Simulation summary

inverse spinel zinc orthostannate (P4122), Ag interstitial (Ag(i)), with the pure elements as reservoirs; HSE (remark: a lower state may be missing; the guest may have taken a host atom's site; not checked against measurements); defect formation energy at the valence band maximum (q = +3) -0.51 eV
alpha-arsenic(III) telluride (C2/m), Gd atom occupying an As lattice site (Gd(As)), on the 4i site with 3 Te neighbours at a mean 2.67 Å, in the growth that favours it most, with chemical potentials relative to the elements of -4.43 eV for Gd and 0 eV for As; r²SCAN+rVV10 with HSE06 band edges (remark: a lower state may be missing; the defect may not keep this charge in a larger cell; the guest's 4f shell is frozen; not checked against measurements); defect formation energy at the valence band maximum (q = -1) 1.85 eV
ordered Mg0.5Zn0.5Se (P-4m2), Fe atom occupying a Zn lattice site (Fe(Zn)), an ordered alloy, in the growth that favours it most, with chemical potentials relative to the elements of -0.36 eV for Fe and -1.24 eV for Zn; r²SCAN+rVV10 with HSE06 band edges (remark: not checked against measurements); defect formation energy at the valence band maximum (q = +1) -0.72 eV; defect formation energy at the valence band maximum (q = 0) 0.33 eV; defect formation energy at the valence band maximum (q = -1) 3.27 eV; defect formation energy with EF halfway between the VBM and CBM 0.33 eV
rock-salt lead(II) selenide (Fm-3m), Zr atom occupying a Pb lattice site (Zr(Pb)), in the growth that favours it most, with chemical potentials relative to the elements of -2.05 eV for Zr and 0 eV for Pb; r²SCAN+rVV10 with HSE06 band edges (remark: not checked against measurements); defect formation energy at the valence band maximum (q = +2) -1.01 eV; defect formation energy with EF halfway between the VBM and CBM -0.29 eV